Simulation summary

With r2SCAN+U, we obtain for YFeCrO5 [P21/c] an elastic constant C11 of 361 GPa, an elastic constant C12 of 124 GPa, an elastic constant C13 of 124 GPa, an elastic constant C22 of 211 GPa, an elastic constant C23 of 128 GPa and an elastic constant C33 of 342 GPa.
Calculations on C12H17NO3S [P-1] with r2SCAN+rVV10 yield an elastic constant C24 of -2.9 GPa, an elastic constant C25 of -1.6 GPa, an elastic constant C26 of 3.4 GPa, an elastic constant C34 of -2.1 GPa, an elastic constant C35 of 1.8 GPa and an elastic constant C36 of -0.1 GPa.
Calculations on Sr4Pt2Cu [R-3m] with DFT (r2SCAN) yield an elastic constant C11 of 61.6 GPa, an elastic constant C12 of 29.1 GPa, an elastic constant C13 of 31.0 GPa, an elastic constant C33 of 56.5 GPa, an elastic constant C44 of 22.0 GPa and an elastic constant C14 of 5.9 GPa.
Calculations on CuAg3 [P4/nmm] with DFT (r2SCAN) yield an elastic constant C11 of 153 GPa, an elastic constant C12 of 82.0 GPa, an elastic constant C13 of 105 GPa, an elastic constant C33 of 127 GPa, an elastic constant C44 of 50.0 GPa and an elastic constant C66 of 28.1 GPa.
Calculations on Chevrel-phase ErMo6Se8 with DFT (r2SCAN) yield an elastic constant C15 of 3.4 GPa.
With DFT (r2SCAN), we obtain for La3Mg3Ru2 [C2/m] an elastic constant C11 of 57.0 GPa, an elastic constant C12 of 35.1 GPa, an elastic constant C13 of 31.7 GPa, an elastic constant C22 of 73.7 GPa, an elastic constant C23 of 21.7 GPa and an elastic constant C33 of 103 GPa.
With r2SCAN+rVV10, we obtain for C7H6HgI2N2 [P21/c] an elastic constant C44 of 4.6 GPa, an elastic constant C55 of 3.3 GPa, an elastic constant C66 of 6.3 GPa, an elastic constant C15 of 0.3 GPa, an elastic constant C25 of 2.8 GPa and an elastic constant C35 of -2.4 GPa.
With DFT (r2SCAN), we obtain for Ti3Ga2O [P4132] an elastic constant C11 of 315 GPa, an elastic constant C12 of 88.6 GPa and an elastic constant C44 of 101 GPa.
With DFT (r2SCAN), we obtain for Zr2Ni2Cu [Immm] an elastic constant C44 of 39.3 GPa, an elastic constant C55 of 39.3 GPa and an elastic constant C66 of 79.5 GPa.
Calculations on VFeRhPt [Pmmm] with DFT (r2SCAN) yield an elastic constant C11 of 355 GPa, an elastic constant C12 of 159 GPa, an elastic constant C13 of 160 GPa, an elastic constant C22 of 313 GPa, an elastic constant C23 of 167 GPa and an elastic constant C33 of 313 GPa.
With DFT (r2SCAN), we obtain for Nb3Be2 [P4/mbm] an elastic constant C11 of 262 GPa, an elastic constant C12 of 128 GPa, an elastic constant C13 of 121 GPa, an elastic constant C33 of 268 GPa, an elastic constant C44 of 79.8 GPa and an elastic constant C66 of 91.8 GPa.
Calculations on Gd2Hf2O7 [C2/m] with DFT (r2SCAN) yield an elastic constant C11 of 271 GPa, an elastic constant C12 of 103 GPa, an elastic constant C13 of 101 GPa, an elastic constant C22 of 125 GPa, an elastic constant C23 of 80.9 GPa and an elastic constant C33 of 158 GPa.
With r2SCAN+U, we obtain for CuCo2(PO4)2 [P-1] an elastic constant C11 of 181 GPa, an elastic constant C12 of 77.5 GPa, an elastic constant C13 of 65.9 GPa, an elastic constant C22 of 143 GPa, an elastic constant C23 of 69.8 GPa and an elastic constant C33 of 168 GPa.
With DFT (r2SCAN), we obtain for Sr5In4Al [P4/mmm] an elastic constant C11 of 43.3 GPa, an elastic constant C12 of 24.8 GPa, an elastic constant C13 of 25.4 GPa, an elastic constant C33 of 42.7 GPa, an elastic constant C44 of 33.0 GPa and an elastic constant C66 of 32.9 GPa.
Calculations on PdPt2B2 [Cc] with DFT (r2SCAN) yield an elastic constant C44 of 81.5 GPa, an elastic constant C55 of 85.6 GPa, an elastic constant C66 of 105 GPa, an elastic constant C15 of 54.0 GPa, an elastic constant C25 of -6.7 GPa and an elastic constant C35 of -20.3 GPa.
Calculations on Tb2ReB6 [Pbam] with DFT (r2SCAN) yield an elastic constant C44 of 202 GPa, an elastic constant C55 of 206 GPa and an elastic constant C66 of 193 GPa.